First-principles data

Sn2Zn3CdO8 (space group R-3m), neutral lithium interstitial (Li_{i}), 28-atom cell by DFT-r2SCAN -> max. displacement of host atoms 0.424 Å
Ga2AgLa2 (space group C2/m), neutral boron interstitial (B_{i}), 30-atom cell by DFT-PBEsol -> max. displacement of host atoms 0.339 Å
Ti4As3 (space group I-43d), neutral Ti interstitial, 28-atom cell by DFT-r2SCAN -> max. displacement of host atoms 0.316 Å
Pd8Pt4Ba (space group C2/m), neutral platinum self-interstitial (Pt_{i}), 26-atom cell by DFT-r2SCAN -> max. displacement of host atoms 1.316 Å